Calculated properties

Calculations on cadmium metavanadate (space group No. 162) with CHGNet 0.3.0 (machine-learned potential) yield a wavenumber of the lowest-lying optical phonon at the Brillouin zone centre (negative if imaginary) of -185.8 1/cm.
Calculations on CoMn3 (space group P4/nmm) with LDA yield a near-Fermi-level density of states (DOS, window half-width ≈ 0.2 eV) of 1.374 states/eV per atom.
With r2SCAN, we obtain for Li$_3$NpSe$_4$ (space group No. 69) a near-Fermi-level density of states (DOS, window half-width ≈ 0.4 eV) of 0.334 states/eV per atom, a spin polarization near the Fermi level of 98.18 % and a max. atomic spin moment m$_s$ of 2.574 μB.
Calculations on monoclinic barium bismuthate (space group No. 12) with HSE06 yield a calculated E$_g$ of 0.93 eV.